AlBN2 (P-6m2, #187) by GW (G0W0@LDA) -> calculated direct gap E_g,dir 3.845 eV